DFT results

crystal, space group, case, method, remark, result
In5GaAs2Sb4, Pm, -0.5% uniaxial strain along [010], PBEsol, doubtful, electronic density of states near the Fermi level (within about 0.4 eV) 0.460 states/eV per atom
Ti3Ru2Ir, I4/mmm, -, TPSS, -, electronic density of states near the Fermi level (within about 0.4 eV) 0.905 states/eV per atom
MnRu2Ga, R-3m, "+1.5% biaxial strain in the (10-10) plane, other dimensions held", r2SCAN, -, electronic density of states near the Fermi level (within about 0.4 eV) 0.582 states/eV per atom; largest on-site spin moment 3.189 μB; mean in-plane stress σ_∥ (positive = tensile) 7.520 GPa
WPO4F, C2/c, +2% biaxial strain in the (001) plane, PBEsol, -, electronic density of states near the Fermi level (within about 0.4 eV) 0.706 states/eV per atom; strain-induced change in total energy 3.711 meV atom⁻¹; mean in-plane stress σ_∥ (positive = tensile) 2.499 GPa
Al3Cu10Ni, "P3m1, No. 156", -, vdW-DF3-opt1, -, electronic density of states near the Fermi level (within about 0.4 eV) 0.408 states/eV per atom
SnNb3S5Se3, "P3m1, No. 156", P = 2 GPa, GFN1-xTB (tight binding), -, electronic density of states near the Fermi level (within about 0.4 eV) 0.853 states/eV per atom
Ti2ZrHfTe8, "P2/m, No. 10", "ε = -2.25% along [100], all other strain components zero", HSE06+D3(BJ), -, electronic density of states near the Fermi level (within about 0.4 eV) 0.249 states/eV per atom
BiSc8SbTe6, "Fmm2, No. 42", [010] axis strained uniaxially by +2%, HSE06, -, electronic density of states near the Fermi level (within about 0.4 eV) 0.469 states/eV per atom
Al6VTa, "Cmmm, No. 65", -, BEEF-vdW, -, electronic density of states near the Fermi level (within about 0.4 eV) 0.237 states/eV per atom
C6H12AgN2O8, "P-1, No. 2", "biaxial ε_∥ = +1.2%, (001) plane", r2SCAN+D3(BJ), -, electronic density of states near the Fermi level (within about 0.4 eV) 0.097 states/eV per atom; strain-induced change in total energy 0.242 meV atom⁻¹; mean in-plane stress σ_∥ (positive = tensile) 0.377 GPa
Sn2S2SeTe, "P2_1/m, No. 11", -, BEEF-vdW, -, electronic density of states near the Fermi level (within about 0.4 eV) 0.185 states/eV per atom
Fe4GaAl5, P4/mmm, spins ferromagnetic, TASK, -, electronic density of states near the Fermi level (within about 0.4 eV) 0.779 states/eV per atom; spin polarization near E_F -60.97 %; largest on-site spin moment 2.322 μB
W3TaSSe7, "P3m1, No. 156", [11-20] axis strained uniaxially by -1.5%, rev-vdW-DF2, -, electronic density of states near the Fermi level (within about 0.4 eV) 0.228 states/eV per atom; strain-induced change in total energy 2.777 meV atom⁻¹; uniaxial stress (tension positive) -2.729 GPa
Cd5S2Se2Te, "P-1, No. 2", -, r2SCAN, -, electronic density of states near the Fermi level (within about 0.4 eV) 0.094 states/eV per atom
NbP6O12, "R-3, No. 148", "+2.4% (0001) biaxial strain, out-of-plane dimension fixed", LDA, -, electronic density of states near the Fermi level (within about 0.4 eV) 0.286 states/eV per atom
AlIn4CuO8, "F-43m, No. 216", -, BEEF-vdW, -, electronic density of states near the Fermi level (within about 0.4 eV) 0.439 states/eV per atom; largest on-site spin moment 0.170 μB
Pt4PdFe7, P-1, -, PBEsol, -, electronic density of states near the Fermi level (within about 0.4 eV) 0.977 states/eV per atom; spin polarization near E_F -41.88 %; largest on-site spin moment 2.771 μB
Zn6Au2CuTa3, "Cmmm, No. 65", -, PBEsol+SOC, -, electronic density of states near the Fermi level (within about 0.4 eV) 0.376 states/eV per atom
Ag3LaO4, "Pm-3n, No. 223", -, vdW-DF, -, electronic density of states near the Fermi level (within about 0.4 eV) 0.373 states/eV per atom
Li5MnPt6, Immm, spins ferromagnetic, PBEsol, -, electronic density of states near the Fermi level (within about 0.4 eV) 0.486 states/eV per atom; spin polarization near E_F 22.62 %; largest on-site spin moment 3.429 μB
CoCu11, C2/m, -, r2SCAN+rVV10, -, electronic density of states near the Fermi level (within about 0.4 eV) 0.333 states/eV per atom; spin polarization near E_F -15.62 %; largest on-site spin moment 1.876 μB
Cu2AgMn, "R-3m, No. 166", P = 5 GPa, PBEsol, -, electronic density of states near the Fermi level (within about 0.4 eV) 0.433 states/eV per atom; largest on-site spin moment 3.608 μB
ZrRuSi, Pnma, -, vdW-DF-cx, -, electronic density of states near the Fermi level (within about 0.4 eV) 0.530 states/eV per atom
Nb2La5O12, "C2/m, No. 12", "ε = +2.25% along [100], all other strain components zero", vdW-DF-cx, -, electronic density of states near the Fermi level (within about 0.4 eV) 0.114 states/eV per atom